Calculated properties

rhombohedral ordered Si0.3Ge0.7 (space group #160) by PET-OMat-S (machine-learned potential) → lowest optical phonon at the zone centre (negative if imaginary) 47.89 cm⁻¹
tetragonal Se3Sr2 (space group #109), pressure: 3 GPa by PET-OMat-S (machine-learned potential) → lowest optical phonon at the zone centre (negative if imaginary) 34.06 cm⁻¹